Computed values

Within DFT-r2SCAN, TbNi2Sn (space group Fm-3m, #225) is found to have a theoretical density of 9.80 g cm⁻³, a signed distance to the hull of all other phases (positive above) of 95 meV per atom and a N(E_F) of 0.74 per eV per atom. Within DFT-r2SCAN, LiPbAlS4 (space group I-4, #82) is found to have a theoretical density of 3.62 g cm⁻³, a signed distance to the hull of all other phases (positive above) of 178 meV per atom and a cohesive energy (E_coh) of 3.68 eV/atom.